Calculated properties

| formula | symmetry | case | theory | result |
|---|---|---|---|---|
| Sr-Mg-Bi compound SrMg5Bi4 | P-3m1, trigonal | - | PBEsol | polycrystalline shear modulus in the Voigt-Reuss-Hill approximation 17.90 GPa; modulus of elasticity (Hill average) 46.46 GPa; C11 64.81 GPa; C12 31.08 GPa; C13 22.00 GPa; C33 64.88 GPa |
| ZrPdIn5 | P4/mmm | - | PET-MAD-S 1.6 (machine-learned potential) | C44 22.53 GPa; Voigt-Reuss-Hill Poisson ratio ν_VRH 0.365; polycrystalline P-wave velocity 3.440 km s⁻¹; polycrystalline shear wave velocity 1.588 km s⁻¹; Debye characteristic temperature from elastic data 189.3 K |
| Pt8NiPd | P4/m | +1.6% biaxial strain in the (001) plane | HSE06 | DOS within ~0.2 eV of EF 0.520 states/eV per atom; spin polarisation of the electronic states near the Fermi level -33.82 %; maximum site-projected spin moment 1.504 μ_B |
| gallium orthovanadate | F-43m, cubic | - | r2SCAN | mean atomic volume 22 Å³/atom |